Simulation summary

Q: What does DFT (LDA) give for P21/c HfO₂ with 6.25% of the cations replaced by Ti (εxx = εyy = +3% referred to the polar phase's (111) plane, this phase's own lowest-energy orientation, one SQS realization, Hf₃₀Ti₂O₆₄) (remark: not checked against measurements)?
A: The relative energy with respect to the ferroelectric Pca2_1 film is -54.0 meV per formula unit.